Computed values

clean TiN(100) surface, one impact of a neutral 5 eV H atom, 0 K slab, normal-incidence trajectory whose line lies 1.08 Å from N at the top and 1.12 Å from Ti 0.2 Å under the top by r²SCAN molecular dynamics (remark: not checked against measurements; the total energy wasn't well conserved; the error in the total energy is over a tenth of the energy lost; one trajectory, not a mean; leaves out the loss to the electrons, which may be larger) -> final translational energy E_f of scattered H 3.47 eV, fraction of incident energy retained by the reflected H 69.4 %